Calculated properties

compound; symmetry; case; theory; remark; result
clean NiSi(010) (Pnma setting, b the shortest axis); -; N atom (bonded to H, C and Si) of intact adsorbed SiH2(NHtBu)2, surface coverage 0.44 nm⁻²; r2SCAN+rVV10; "the thin slab distorts; the surface is metastable, as it has a lower form"; "N-H bond distance 1.01 Å; N-C bond distance 1.49 Å; N-Si bond distance 1.70 Å; height z (z = 0 at the top heavy atom of the adsorbate-free surface) 3.4 Å"
isolated neutral Si–Fe diatomic system; -; lowest state identified, atoms colliding head-on, vs. initial relative kinetic energy; scalar-relativistic CCSD(T); not checked against measurements; "closest-approach distance at 1 eV 1.654 Å; closest-approach distance at 3 eV 1.552 Å; closest-approach distance at 10 eV 1.355 Å; closest-approach distance at 100 eV 0.886 Å; closest-approach distance at 300 eV 0.672 Å; closest-approach distance at 1000 eV 0.4499 Å"
gaseous CuC10H19N2 in the saturated vapor over solid Cu2(C10H19N2)2 (C10H19N2 has SMILES CC(C)(C)N=C1CCC(C)(C)[N-]1); -; molecular solid, space group: P21/c, formula units per primitive cell: 2; PBE0-D4//rev-vdW-DF2; "the same calculation in rev-vdW-DF2 missed its lab check on differences between like compounds; melting and decomposition are ignored; this method overstates metal-organics' vapor pressures, on average over tenfold"; vapor mole fraction yi at P_sat = 1 Torr 4e-19
Ge; Fd-3m; Ti interstitial at the Lomer dislocation, Burgers vector 1/2⟨110⟩, line along ⟨110⟩, glide plane (001), core structure: 5/7 ring, one defect per 16.1 Å of line; HSE06 on r2SCAN geometries; "the same calculation in r2SCAN missed its lab check in Si; may be much too strong, as the cell's other dislocations add to the shear; an electronic state is unsure; the crystal between the cell's cores is strongly sheared"; "E_bind to the dislocation, positive when bound, EF at 12% of Eg from the valence band maximum, q_core = +1 and q_bulk = +2 0.44 eV; defect–dislocation binding energy for q = +1, positive for attraction 0.52 eV"
hydroxylated anatase TiO2(001), with 4.7 terminal OH per nm²; -; "C atom (in C2H8N, which has no bond to the surface; bonded to 3 H and N; one of 2 alike) of reacted HNMe2 (turned into C2H8N (with H from the slab, with no bond to the surface)), coverage 0.78 per nm²"; PBEsol ΔSCF on r2SCAN+rVV10 geometries; "not checked against measurements; the real surface's full reconstruction is left out; other products may be lower"; ΔBE(C 1s) relative to C bonded to 3 H and N in HNMe2(g) 0.97 eV
the reaction SiHBr3* → SiHBr2* + Br* on Si-terminated HfSi(210) (axes b < c < a); -; -; optB88-vdW//rev-vdW-DF2; "the same calculation in rev-vdW-DF2 missed its lab check; the barrier may be too low, as DFT didn't follow the whole path; it probably has a faster way to split"; "activation barrier relative to the adsorbed reactant 0.02 eV; transition-state energy referenced to the vapour-phase reactant -2.02 eV"
the reaction Ir(CH2CHCHCH2)(Cp)* + O* → Ir(cyclo[CCHCHCHCH])(CH2CHCHCH2)* + OH* on Ir(211) precovered with 7.7 O per nm²; -; 1.82 nm² cell; RPBE//rev-vdW-DF2; -; reaction barrier referenced to the separately adsorbed reactants 1.10 eV
R3m phase of InGaZnO4 with cerium impurities occupying 6.25% of the gallium lattice sites (7.7×10²⁰ per cm³); -; Ga and Zn ordered into separate layers, periodic impurities in the neutral charge state, lattice vectors from r2SCAN before doping, SOC off; r2SCAN; "not checked against measurements; its carriers are neither clearly free nor bound"; "change in energy on doping of the lowest component of the split majority-spin conduction band edge 0.050 eV; spectral weight of the lowest sublevel of the split conduction band edge (majority spin) 86 %; energy change from undoped to doped crystal for the second-lowest majority-spin sublevel of the conduction band minimum 0.670 eV; w2 of the split conduction band minimum (majority spin) 8 %"
gaseous PMe2(SiMe3)⁺; -; doublet, cation of: dimethyl(trimethylsilyl)phosphine; ωB97X-D3(BJ); -; "centre-to-ligand P–C distance 1.799 Å; distance between P and Si 2.305 Å; carbon–phosphorus–carbon angle 109 deg; θ(C–P–Si) 117 deg"
m-HfO2; -; S_{O}-Cu_{i} complex, charge +1, on the O site with 3 Hf at 2.04 to 2.14 Å, atom: Hf with 6 O at 2.06 to 2.31 Å, 1 S at 2.43 Å and 1 Cu at 2.66 Å, 2.4 Å from the defect; r2SCAN ΔSCF; "such values missed their lab check, which had only other elements; the frozen core may make Hf's shifts 10 to 20% too large"; "Hf 4f core-level shift relative to the perfect crystal -0.09 eV; Hf 4f initial-state CLS vs. defect-free bulk 0.14 eV; final-state relaxation contribution to the Hf 4f BE shift from the perfect-lattice value -0.23 eV"
gas-phase proton-transfer reaction Ga(C2H5)(CH3O)2 + CH3OH → Ga(CH3O)3 + C2H6; -; -; r2SCAN-D4//ωB97X-D3(BJ); the same calculation in ωB97M-V missed its lab check on activation energies; ΔH‡ (298 K, singlet path, vs. separated reactants) 44.5 kJ/mol
atomic N adsorbed on Ru(0001) precovered with 1.3 dmbd per nm²; -; 1.59 nm² cell, dmbd: 2,3-dimethylbutadiene; r2SCAN+rVV10//rev-vdW-DF2; "the same calculation in rev-vdW-DF2 missed its lab check on clean surfaces; the clean surface's cell may differ in width"; adsorption energy penalty vs. the clean surface (positive = weaker binding) -0.04 eV
ZnS; F-43m; S on Zn's site at the Zn core of the 30° Shockley partial, Burgers vector 1/6⟨112⟩, line along ⟨110⟩, glide plane (111), core structure: glide set, unreconstructed, one defect per 15.2 Å of line; HSE06 on r2SCAN geometries; not checked against measurements; "ground-state charge of the core-segregated defect with EF at the middle of the band gap -2 e; lowest-formation-energy charge state in the bulk crystal, EF at midgap 0.00 e; ε(+2/+1) − E_VBM in the bulk 0.19 eV; ε(+1/0) − E_VBM in the bulk 0.70 eV; ε(0/-1) − E_VBM in the bulk 1.96 eV; ε(-1/-2) − E_VBM in the bulk 2.26 eV"
O substituting for N at the Σ7 (21-30) twin boundary in WC-type TaN; -; N substitutional site, 1.0 Å off the boundary plane, 1 solute/0.90 nm²; r2SCAN; not checked against measurements; E_seg vs. substitutional solute in bulk TaN (E_seg < 0: segregation favored) -1.36 eV
amorphous 2:1:1 indium-gallium-zinc oxide; -; "O atom (bonded to 3 In; 2.98 Å from the defect) at an O vacancy with one H 2.6 Å away (charge -1; as H on metal; the missing O was bonded to 3 In; the metals nearest to the vacant site are In at 1.7 Å, In at 1.8 Å, In at 2.3 Å, In at 3.1 Å and Ga at 3.4 Å)"; r2SCAN; "such values missed their lab check; a learned potential made the glass; it may ionize in a larger cell; metals trap two of the electrons, and in HSE06 such forms are almost never as stable as charge +1"; "¹⁷O quadrupole coupling constant (C_Q) 4.54 MHz; quadrupolar asymmetry parameter ηQ 0.30"
Ga2O3 in the amorphous state; -; "O atom (bonded to 3 Ga; 2.93 Å from the defect) at an O vacancy (charge 0; the missing O was bonded to 3 Ga; nearest metals Ga at 1.4 Å, Ga at 1.6 Å, Ga at 2.3 Å, Ga at 3.1 Å and Ga at 3.6 Å)"; HSE06 on r2SCAN geometries; "such values missed their lab check; a learned potential made the glass"; ¹⁷O quadrupole coupling constant (C_Q) 6.54 MHz
initially bare W(110), after adsorbing 1.2 I per nm²; -; removal of one surface atom as W(g), 0.85 nm² cell; RPBE//r2SCAN+rVV10; "not checked against measurements; an upper bound"; E_rem, lowest value among the sites found, any ligands sourced from the surface 8.97 eV
AlN(0001) surface with three F atoms per four surface Al atoms; -; "surface Al atom (bonded to 3 N, and to C of the adsorbate; 1.7 Å below the adsorbate-free surface's top heavy atom; Al-N 1.88 Å, Al-adsorbate C 2.13 Å) beside intact adsorbed GaMe3, surface coverage 1.00 nm⁻²"; r2SCAN on r2SCAN+rVV10 geometries; "the slab has an unscreened polarization field; at best metastable, as a reacted form is lower; a bond of the surface opens"; "ground-state partial charge on Al from Bader analysis 2.40 e; final-state partial charge on Al from Bader analysis, including the charge of the core hole 2.63 e"
gas-phase protolysis Ru(CH3)Cp(CO)2 + HI → Ru(CH3)I(CO)2 + CpH; -; -; PBE0-D3(BJ)//ωB97X-D3(BJ); the same calculation in ωB97M-V missed its lab check on activation energies; ΔH‡ (298 K, singlet path, vs. separated reactants) 99.0 kJ/mol
ScAl; Pm-3m; cobalt diffusion by exchange with a vacancy, substitutional on the Sc site, paired with V_Sc; PBEsol on r2SCAN geometries; "not checked against measurements; the whole cell distorts, so it may depend on the cell's size; may not be converged with the cell's size"; solute–vacancy binding energy (positive = attractive) 0.12 eV
hydrogen adatom on Si-terminated PtSi(011) (lattice axes b < a < c) bearing 15.8 preadsorbed Si atoms per square nanometre; -; A = 1.58 nm²; r2SCAN+rVV10//rev-vdW-DF2; "the same calculation in rev-vdW-DF2 missed its lab check on clean surfaces; the surface itself rearranges; the layer rearranges into a lower form than its reference; an adsorbed state may be short-lived; the search may have missed a lower arrangement of the layer"; "reaction energy of formation from gaseous H2 -0.64 eV; adsorption energy penalty vs. the clean surface (positive = weaker binding) 0.18 eV"
gaseous NbCl5(NMe3); -; name: pentachloro(trimethylamine)niobium; G0W0@ωB97X-D3(BJ)//ωB97X-D3(BJ); not checked against measurements; "binding energy of occupied level 13, counted from the highest, with levels of like energy grouped 16.8 eV; binding energy of occupied level 14, counted from the highest, with levels of like energy grouped 17.4 eV; binding energy of occupied level 15, counted from the highest, with levels of like energy grouped 20.8 eV; binding energy of occupied level 16, counted from the highest, with levels of like energy grouped 23.7 eV; binding energy of occupied level 17, counted from the highest, with levels of like energy grouped 24.5 eV; binding energy of occupied level 18, counted from the highest, with levels of like energy grouped 25.0 eV"
zinc-blende AlAs; F-43m; Si_{Al}-Va_{As} complex, lowest-energy structure taken separately for each charge; HSE06; "it may have changed its form; not checked against measurements"; "change in defect formation energy at -2% biaxial strain in the (001) plane, most favorable orientation, charge state 0 -604 meV; formation energy at -1% strain under [110] uniaxial stress relative to the unstrained crystal, charge state 0, energetically most favourable orientation -163 meV"
oxidative reaction of H2SO5 with the Si–H bond of SiH2(GeH3)–H (a molecular model of SiGe) in aqueous medium; -; 3 more explicit waters, c(etchant) = 1 mol/L, etchant preassembled, oxidation in one step; r2SCAN-D4/SMD//B3LYP-D4; "this method missed its lab check; the change with temperature is unreliable; B3LYP-D4 and ωB97M-V disagree, so the saddle may be misplaced"; "per-bond log10 TST rate (rate in s⁻¹) for 1 M preassociated etchant at T = 80 °C 0.7; per-bond log10 TST rate (rate in s⁻¹) for 1 M preassociated etchant at T = 130 °C 1.3"
tetragonal PbTiO3; P4mm; Rh_{Pb}; DD-RSH-CAM; a charge may not be stable; q_max (stable charge states) 2 e
adsorbate-free Mo(110); -; band of the umbrella of CH3 bonded to C (one mode per cell) at the reacting site after the step Pt(MeCp)Me3 → Pt(MeCp)Me2* + Me*, simulation cell of 1.1 nm²; rev-vdW-DF2; "such values missed their lab check in r2SCAN+rVV10; other bonds also changed, which the equation doesn't show; the product may have lower forms"; harmonic wavenumber 1345 cm^-1
SiC; P63mc; carbon interstitial at the 90-degree Si-core basal-plane Shockley partial, 4H polytype, Burgers vector 1/3⟨1-100⟩, line along ⟨11-20⟩, glide plane (0001), core structure: glide set, with the single-period reconstruction, one defect per 12.3 Å of line; r2SCAN; -; relaxation volume Ω_rel in the bulk for charge state 0 13.3 Å3
α-cristobalite SiO2(101) with 4.9 single silanols per nm²; -; band of the O-H stretch of hydrogen-bonded OH bonded to Hf and Si (one mode per cell) at the reacting site before the step O-HfI3* + H → O-HfI2* + HI (earlier: HfI4 binds at O-H and loses I as HI), 1.6 nm² cell; rev-vdW-DF2; not checked against measurements; surface-normal component of the infrared intensity per cell 0.8 km/mol
B/P co-doped amorphous silica (3 B and 2 P per 14 Si, Si28B6P4O75 supercell); -; reaction Si-O + HCl → Si-Cl + H-O of one molecule with one Si-O bond, one site selected for a low-lying product, d(Si–O) = 1.6 Å, ∠Si–O–B = 140°, attacked Si with 4 O neighbors, leaving O with 1 B and 1 Si; r2SCAN on r2SCAN+rVV10 geometries; "not checked against measurements; the glass is a bond-switching model"; energy of the pre-reaction complex relative to the gas-phase molecule and the bare glass -0.14 eV
ordered ZnSe0.25S0.75; P-43m; H_{i}, ordered alloy; r2SCAN; -; "QTAIM charge of the H atom with the defect in the +1 charge state -0.03 e; QTAIM charge of the H atom with the defect in the -1 charge state -0.53 e"
amorphous 2:3:1 indium-gallium-zinc oxide; -; "O atom (bonded to 1 In and 2 Ga; 2.74 Å from the defect) (the lower in coupling of 2 such) at interstitial H (charge -1; as H on metal; nearest metals In at 1.9 Å, In at 2.0 Å, Ga at 3.0 Å, Ga at 3.2 Å and In at 3.4 Å)"; r2SCAN; "such values missed their lab check; a learned potential made the glass; the structure isn't a minimum in HSE06; usually not the lowest form at this charge"; "¹⁷O quadrupole coupling constant (C_Q) 3.74 MHz; quadrupolar asymmetry parameter ηQ 0.55"
sapphire (Al2O3); -; Va_{O}-Va_{O} complex, total magnetization (μB): 1 for q = +1, 0 for q = 0; r2SCAN; such values missed their lab check; "PL band width W(0 K) for electron capture by the +1 state 0.67 eV; photoluminescence linewidth at 0 K for recombination of a valence-band hole with the defect in charge state 0 0.68 eV"